Simulation summary

crystal	space group	method	result	measured
β-In2Se3	-	r2SCAN+rVV10	density 6.09 g/cm³; energy above competing phases 14 meV/atom; cohesive energy 3.34 eV/atom	In2Se3 (P63/mmc): density = 5.67 g/cm³; In2Se3 (phase not stated): cohesive energy = 3.05 eV per atom (heats of formation)
Tl4SnTe3	I4/mcm	r2SCAN+rVV10	density 8.63 g/cm³; energy above competing phases 0 meV/atom; cohesive energy 2.88 eV/atom	density = 8.6 g/cm³ (tetragonal, directly measured)
Ba3Bi4O12	#123	PBE0	density 7.75 g/cm³; energy above competing phases 31 meV/atom	-
BiSn4PTe4	#87	r²SCAN	density 6.64 g/cm³; energy above competing phases 55 meV/atom; cohesive energy 2.94 eV/atom; states at Fermi level 0.07 per eV per atom	-
NiCu3Zn2	#123	revTPSS	density 9.04 g/cm³; states at Fermi level 0.30 per eV per atom	-
ZnRu2O4	#227	r²SCAN	density 7.15 g/cm³; energy above competing phases 113 meV/atom; cohesive energy 4.75 eV/atom; states at Fermi level 0.27 per eV per atom	-
MgBiSb2	P21/m	r2SCAN+rVV10	density 7.01 g/cm³; cohesive energy 2.56 eV/atom; states at Fermi level 0.488 per eV per atom	-
Ag2ZnGeS4	I-42m	r²SCAN	density 4.67 g/cm³; energy above competing phases 30 meV/atom; cohesive energy 3.32 eV/atom	Ag2ZnGeS4 (tetragonal): density = 4.6799 g/cm³ (calculated from X-ray cell)
Sc4As4S3	#164	r²SCAN	density 3.94 g/cm³; cohesive energy 4.80 eV/atom; states at Fermi level 0.184 per eV per atom	-
Cs2HgCdF6	Fm-3m	GGA-PBEsol	density 6.24 g/cm³	-
Co5Pt4	#139	r²SCAN	density 15.23 g/cm³; energy above competing phases 23 meV/atom; cohesive energy 5.26 eV/atom; states at Fermi level 0.78 per eV per atom	-
Cs2SnTe3	#61	r2SCAN+rVV10	density 4.49 g/cm³; energy above competing phases 21 meV/atom; cohesive energy 2.95 eV/atom	-
La6YCd	#121	r²SCAN	density 6.24 g/cm³; cohesive energy 3.66 eV/atom	-
Li2FeAuO4	#10	r2SCAN+U	density 6.53 g/cm³; energy above competing phases 160 meV/atom	-
CsGe8H	#11	r²SCAN	density 4.98 g/cm³; energy above competing phases 37 meV/atom; cohesive energy 3.45 eV/atom	-
CuF2	P42/mnm	r²SCAN	density 4.65 g/cm³; energy above competing phases 23 meV/atom; cohesive energy 3.69 eV/atom	CuF2 (P21/c): density = 4.85 g/cm³, cohesive energy = 3.55 eV per atom (heats of formation)
Ag2Zn2Fe(PO4)3	#9	r2SCAN+U	density 5.15 g/cm³; energy above competing phases -1 meV/atom	-
LaBi2Te4I	#156	optB86b-vdW	density 6.55 g/cm³; energy above competing phases 75 meV/atom	-
Hf2TaC2P	#186	r²SCAN	density 12.04 g/cm³; energy above competing phases 23 meV/atom; cohesive energy 7.63 eV/atom; states at Fermi level 0.162 per eV per atom	-
LaGeAsO6	#149	r²SCAN	density 5.74 g/cm³; energy above competing phases 47 meV/atom; cohesive energy 5.38 eV/atom	-
Ag4Hf3S8	#198	r²SCAN	density 6.21 g/cm³; energy above competing phases 9 meV/atom; cohesive energy 4.74 eV/atom	-
Fe3Co4Si	#229	r²SCAN	density 7.96 g/cm³; energy above competing phases 23 meV/atom; cohesive energy 4.99 eV/atom; states at Fermi level 0.29 per eV per atom	-
Li2Bi2O5	#12	r²SCAN	density 6.67 g/cm³; energy above competing phases 103 meV/atom; cohesive energy 3.81 eV/atom; states at Fermi level 0.05 per eV per atom	-
Rb4Al2O5	#14	r²SCAN	density 3.89 g/cm³; energy above competing phases 24 meV/atom; cohesive energy 4.55 eV/atom	-
Sc10TaNb9O40	P2	r²SCAN	density 5.01 g/cm³; energy above competing phases 0 meV/atom; cohesive energy 7.03 eV/atom	-
KBeInSiS4	C2	r²SCAN	density 2.69 g/cm³; energy above competing phases 78 meV/atom; cohesive energy 3.91 eV/atom	-
PdCu5Zn6	#164	r²SCAN	density 8.87 g/cm³; energy above competing phases 8 meV/atom; cohesive energy 2.87 eV/atom; states at Fermi level 0.28 per eV per atom	-
ReB2-type WB2	#194	optB86b-vdW	density 11.89 g/cm³; energy above competing phases -51 meV/atom; states at Fermi level 0.11 per eV per atom	WB2 (hexagonal): density = 12.75 g/cm³
Ta2N	#164	r²SCAN	density 15.58 g/cm³; energy above competing phases 122 meV/atom; cohesive energy 7.81 eV/atom; states at Fermi level 0.37 per eV per atom	Ta2N (P63/mmc): cohesive energy = 7.98 eV per atom (atomization enthalpy at 298 K, thermochemical cycle); Ta2N (hexagonal): density = 15.81 g/cm³
ordered AlAs0.25P0.75	#186	r2SCAN+rVV10	density 2.73 g/cm³; energy above competing phases 8 meV/atom; cohesive energy 4.28 eV/atom	-
ordered GeSe0.75S0.25	#160	r²SCAN	density 5.00 g/cm³; energy above competing phases 87 meV/atom; cohesive energy 3.42 eV/atom	-
NiBeP	F-43m	r²SCAN	density 4.87 g/cm³; energy above competing phases 8 meV/atom; cohesive energy 4.39 eV/atom; states at Fermi level 0.32 per eV per atom	-